Calculated properties

* hydroxylated (-111) face of monoclinic-phase HfO2 bearing 2.3 terminal and 2.3 bridging OH groups per square nanometer, Cl atom (bonded to Nb; Cl-Nb 2.33 Å) of intact adsorbed NbCl5, 0.76 nm⁻² coverage: r²SCAN+rVV10 (remark: a bond of the surface opens) vertical position with respect to the top non-H surface atom prior to adsorption 3.4 Å